First-principles data

Q: What does HSE06 hybrid DFT give for CsSbTeO6 (Imma)?
A: The calculated band gap is 2.62 eV.

Task: estimate the r2SCAN meta-GGA result for the (10-12) face of TmMg3Au2 (P-62m).
Answer: surface energy 1.12 J/m²

Task: estimate the HSE06+D3 result for HgCd2Te3 (Imm2).
Answer: calculated least direct gap 1.12 eV, density 6.69 g/cm³ and energy above competing phases 5 meV/atom

Task: estimate the HSE06+D3 result for Sn2WO5 (P2_1/c).
Answer: calculated least direct gap 2.96 eV, density 6.41 g/cm³ and energy above competing phases 51 meV/atom